Calculations on Ba2Ag4O3 (Immm) with r2SCAN meta-GGA yield a mass per unit volume of 7.56 g/cm3, a ΔE vs. competing phases of 128 meV atom⁻¹, an atomization energy per atom of 3.91 eV/atom and a density of states at the Fermi level of 0.20 per eV per atom.

With diffusion Monte Carlo on cohesion (with LDA's fixed nodes, against r²SCAN+rVV10), we obtain for Sb(BF4)F4 (Cmcm) a change in cohesive energy on going from DFT to diffusion QMC of -0.07 eV/atom.

Calculations on NbFeSb half-Heusler with r2SCAN meta-GGA yield a mass per unit volume of 8.64 g/cm3 and an atomization energy per atom of 4.80 eV/atom.

With r2SCAN meta-GGA, we obtain for Mg2SiO4 (P1) a shear modulus of 49 GPa and a Young's modulus E of 100 GPa. Experimentally, Mg2SiO4 (forsterite, Pnma) has a shear modulus of 81.6 GPa. Experimentally, Mg2SiO4 (orthorhombic, Pnma) has a Young's modulus of 201 GPa (polycrystal, 293 K).

Calculations on Zn2In2NbN5 (C2) with r2SCAN meta-GGA yield a volume of 13.7 Å³/atom.

Calculations on ordered PtHg0.5Cd0.5 (P4/mmm) with r2SCAN meta-GGA yield a magnetization M of 0.00 μB per atom.

Calculations on Ruddlesden-Popper Ba3Zr2S7 (P4_2/mnm) with an optimally tuned hybrid (PBE-based, with a spin-orbit correction) yield a calculated difference between the minimum direct gap and the fundamental gap with the optimally tuned hybrid functional of 0.07 eV.

With HSE06 hybrid DFT, we obtain for LiPbNdIrO6 (P2_1) (remark: 4f levels left out) a calculated Eg of 1.16 eV.